Calculations on reacted XeF2 (split into Xe (with no bond to the surface) and 2 × F (on Ti)) on TiN(111), with a full layer of O in the places of the next N, and H on one O in three (coverage 1.08 per nm²) with r2SCAN on r2SCAN+rVV10 geometries (remark: an idealized termination; other products may be lower) yield a work function with the adsorbate of 4.41 eV.

Calculations on an isolated pair of neutral Be and N atoms (lowest electronic state found, relative to the separate atoms) with scalar-relativistic r2SCAN (remark: not checked against measurements) yield an interaction energy (0.05 Å apart) of 5946.5 eV, an interaction energy (0.07 Å apart) of 3828.7 eV, an interaction energy (0.1 Å apart) of 2327.2 eV, an interaction energy (0.125 Å apart) of 1665.1 eV, an interaction energy (0.15 Å apart) of 1241.5 eV and an interaction energy (0.2 Å apart) of 741.2 eV.

Calculations on gaseous TiCl3(NHEt) with PBE0-D3(BJ) yield a shortest Ti-Cl distance (centre to ligand) of 2.184 Å, a longest Ti-Cl distance (centre to ligand) of 2.199 Å, a Ti-N distance (centre to ligand) of 1.826 Å, an intrinsic atomic orbital charge on the central Ti of 1.24 e and a Bader charge on the central Ti of 2.08 e.

With scalar-relativistic r2SCAN, we obtain for a pair of neutral W and Tl atoms in vacuum (most stable electronic state found) an energy of the next electron configuration found above the lowest (0.45 Å apart) of 0.21 eV, an energy of the next electron configuration found above the lowest (0.5 Å apart) of 0.45 eV, an energy of the next electron configuration found above the lowest (0.6 Å apart) of 0.52 eV, an energy of the next electron configuration found above the lowest (0.7 Å apart) of 0.35 eV, an energy of the next electron configuration found above the lowest (0.8 Å apart) of 0.37 eV and an energy of the next electron configuration found above the lowest (0.9 Å apart) of 0.23 eV.

Calculations on the gas-phase dissociative ionization e⁻ + ZnEt2(py) → ZnEt2⁺ + pyridine + 2 e⁻ (py: pyridine) with B2GP-PLYP-D3(BJ)//ωB97X-D3(BJ) (remark: not checked against measurements) yield a thermochemical threshold energy at 0 K of 8.53 eV.

With r2SCAN on r2SCAN+rVV10 geometries, we obtain for a surface O atom (bonded to H and Al, and to Zn of the adsorbate; 0.2 Å below the adsorbate-free surface's top heavy atom) beside reacted ZnEt2 (split into C2H5Zn (on O) and C2H5 (on Al)) on amorphous Al2O3 surface at a coverage of 7.2 OH per nm² (at a coverage of 0.45/nm²) (remark: one small patch, and a learned potential made the glass; the surface is metastable, as it has a lower form; other products may be lower) a Bader charge of O (ground state) of -1.44 e and a Bader charge of O (with the core hole, counting its charge) of -1.00 e.

With r2SCAN+rVV10, we obtain for single Sc atom on free-standing graphene with a six-atom vacancy (one ring removed) whose 6 edge atoms are each terminated by one H (at the energy maximum along the penetration reaction coordinate) a distance from the sheet's mid-plane of 0.52 Å, a Bader charge of Sc of 1.38 e, a Hirshfeld moment of Sc of 0.74 μB, a net spin moment of 1 μB, a shortest Sc-H distance of 2.05 Å and a shortest Sc-C distance of 2.17 Å.

Calculations on B-doped layered hexagonal Al0.67Sc0.33N (8.33% of cation sites, layers held flat) (lattice-matched in plane to wurtzite (0001), biaxially strained by -2%, one SQS supercell (Al28Sc16B4N48)) with DFT-PBEsol (remark: not checked against measurements) yield a lattice constant a of 3.187 Å and a lattice constant c of 4.691 Å.

Calculations on a Hf atom (bonded to 8 O at 2.07 to 2.54 Å; 1.5 Å into the amorphous HfO2 from the interface) in a stack of amorphous HfO2 on amorphous SiO2 with HSE06 ΔSCF (remark: atoms' shifts narrowly missed their lab check; one small model of the interface; the frozen core made Hf's shifts 21% too large in test molecules) yield a core-level Hf 4f binding-energy shift (relative to the mean line inside the amorphous HfO2) of 0.52 eV.

With DFT-r2SCAN, we obtain for ZrO2 in the antipolar Pbca structure, dual-substituted on the cation sublattice with 6.25% Y and 6.25% Nb (coherent with the (001) plane of the polar phase at 0% biaxial strain, in its own most stable orientation, one SQS supercell (Zr28Y2Nb2O64)) (remark: not checked against measurements) a shortest edge of the pseudocubic cell of 5.053 Å, a middle edge of the pseudocubic cell of 5.080 Å and a longest edge of the pseudocubic cell of 5.293 Å.

Calculations on aluminum–vanadium divacancy in Al3V (vanadium trialuminide) in I4/mmm (D0_22 structure) with DFT-r2SCAN (remark: not checked against measurements; a lower path may exist; uses lower magnetic states in which it wasn't relaxed) yield a migration volume (along c) of 4.3 Å³, a Vineyard attempt frequency (along c) of 170 THz and a magnitude of the saddle's imaginary frequency (along c) of 3.1 THz.

Calculations on the reaction HfCp(OMe)3 → C8H13HfO3* + H* (by C-H scission; HfCp(OMe)3 = (cyclopentadienyl)trimethoxohafnium) at a full inhibitor layer of butanethiol (bound by BuSH → C4H9S* + ½ H2; 5.7 per nm²), less one molecule per cell, on bare ruthenium(0001) (surface cell area 1.57 nm², p = 10 Pa) with transition-state theory on r2SCAN+rVV10 (remark: not checked against measurements; an unconfirmed saddle; assumes that the H is carried off; with estimated vibrations) yield a log10 of the net rate per site in s⁻¹, ignoring competing reactions (150 °C) of -12.4, a log10 of the net rate per site in s⁻¹, ignoring competing reactions (250 °C) of -11.2 and a log10 of the net rate per site in s⁻¹, ignoring competing reactions (350 °C) of -10.4.

Calculations on an O atom (bonded to 4 Zn; 3.12 Å from the defect) at an O vacancy holding one H (charge -1; as H on metal; the missing O was bonded to 1 In and 3 Zn; nearest metals Zn at 1.5 Å, Zn at 1.8 Å, In at 2.0 Å, Zn at 2.5 Å and Zn at 3.1 Å) in amorphous In-Zn-O with In:Zn = 1:3 with HSE06 on r2SCAN geometries (remark: such values missed their lab check; a learned potential made the glass; it may ionize in a larger cell; metals trap two of the electrons, and in HSE06 such forms are almost never as stable as charge +1) yield a quadrupole coupling C_Q of ¹⁷O of -1.91 MHz.

With PBEsol ΔSCF on r2SCAN+rVV10 geometries, we obtain for a Ta atom (in Cl5Ta; bonded to 5 Cl, and to O of the surface) of reacted TaCl5 (inserted into a surface Si-O bond) on dried non-crystalline SiO2 with strained, surface-exposed Si and free OH at an areal density of 1.4 nm⁻² (at a coverage of 0.69/nm²) (remark: not checked against measurements; one small patch, and a learned potential made the glass; the surface is metastable, as it has a lower form; other products may be lower; less sure for a transition metal in a compound) a core-level Ta 4f7/2 binding-energy shift (relative to Ta bonded to 5 Cl in gaseous TaCl5) of -1.14 eV.

Calculations on an O atom (bonded to 2 In and 1 Ga at 1.82 to 2.21 Å) in a-InGaZnO4 (cooling rate 270 K/ps) (melt-quench model no. 7, without defects) with DFT-r2SCAN (remark: such values missed their lab check; a learned potential made the glass) yield a quadrupole coupling C_Q of ¹⁷O of 3.85 MHz and a field-gradient asymmetry η of 0.45.

With r2SCAN+rVV10, we obtain for wurtzite MgO with 3 Be for Mg in 16 formula units (one special quasirandom structure, stress-free) (remark: not checked against measurements; the wurtzite cell's phonons weren't tested) an energy relative to the rock-salt phase of 59.9 meV per formula unit.

Calculations on HfO2 in space group Pca2₁ (No. 29) (film orientation (001), biaxial strain -1%, switching mode uniform, path via tetragonal) with r2SCAN+rVV10 (remark: this method missed its lab check; real films switch at far lower fields) yield an intrinsic coercive field from the path's steepest slope (forward) of 20.0 MV/cm and an intrinsic coercive field from the path's steepest slope (backward) of 19.9 MV/cm.

With harmonic transition-state theory on r2SCAN+rVV10//rev-vdW-DF2, we obtain for the reaction Rh(EtCp)(chd)* → Rh(chd)* + (EtCp)* on Rh(111) (chd: 1,3-cyclohexadiene) (remark: the same calculation in rev-vdW-DF2 missed its lab check on barriers; the path may rise further; only an estimate, as no saddle converged; the slab's lower magnetic state isn't used) a log10 of the forward rate constant in s⁻¹ (200 °C) of 9.2, a log10 of the forward rate constant in s⁻¹ (300 °C) of 9.8, a log10 of the forward rate constant in s⁻¹ (400 °C) of 10.2, a log10 of the backward rate constant in s⁻¹ (300 °C, per site at unit coverages) of -9.6 and a log10 of the reaction probability per collision from the gas (300 °C) of 0.0.

With DLPNO-CCSD(T)/CBS//B3LYP-D4 plus ωB97M-V/SMD solvation, we obtain for the reaction Si(OH)3(NHBH2) + H3PO4 → BH2(NH2) + Si(OH)3(OP(O)(OH)2) in water (purely implicit solvation in pure water, undissociated molecules at 1 M) (remark: checked against only a few measurements) a Gibbs energy of reaction at 25 °C of -50.2 kJ/mol.

With r2SCAN+rVV10//rev-vdW-DF2, we obtain for the reaction Mo((CH3)3CN)2(N(CH3)2)2* → Mo((CH3)3CN)2(CH3NCH2)(N(CH3)2)* + H* on Mo(110) (remark: this method puts whole depositions too far uphill) a reaction energy (each species adsorbed separately) of -0.96 eV.

Calculations on O vacancy in the vicinity of the a-InGa3Zn2O8/a-HfO2 interface (a-HfO2 side, 4.4 Å from interface 1, site with 3 Hf nearest neighbors, Fermi level at the valence band maximum of a-InGa3Zn2O8, O2 molecule reference) with HISS (remark: one site in one model; the defect moves or rebonds away from this site; a lower structure may be missing; not checked against measurements) yield a formation energy (charge +2) of -4.79 eV.

With ωB97M-V//ωB97X-D3(BJ), we obtain for AsH2Cl → AsH2 + Cl (gas phase) (remark: not checked against measurements) a bond dissociation energy at 0 K of 3.13 eV.

With r2SCAN+rVV10, we obtain for a 5-atom Co cluster on clean beta-phase Si3N4(0001) (adsorbed without reacting with the surface) (remark: this method missed its lab check; an atom lies within the surface; the surface is metastable, as it has a lower form) an energy of the heaped or upright form less the flat-lying form of 0.33 eV.

Calculations on an O atom (neighbours Zn at 1.90 Å (which has 3 O), Zn at 1.96 Å (4 O), Zn at 1.97 Å (4 O), Zn at 2.00 Å (4 O); 2.68 Å from the defect) at an O vacancy (charge +2; the missing O was bonded to 1 In and 2 Zn; nearest metals In at 2.1 Å, Zn at 2.3 Å, Zn at 3.0 Å, Ga at 3.3 Å and Zn at 3.4 Å) in amorphous phase of In-Ga-Zn-O with 1:3:6 cation stoichiometry (spectrum broadened by 1 eV, photon energies calibrated using the experimental ZnO peak) with LAK with a full core hole on r2SCAN geometries (remark: such values missed their lab check; a learned potential made the glass) yield an onset of the O K-edge absorption (where the cross-section reaches 0.25 Mb) of 532.05 eV, a centroid of the O K-edge absorption (over 528 to 548 eV) of 538.61 eV, a peak energy of the O K-edge absorption (1st of 3 peaks) of 534.6 eV, a peak energy of the O K-edge absorption (2nd of 3 peaks) of 536.4 eV and a peak energy of the O K-edge absorption (3rd of 3 peaks) of 547.1 eV.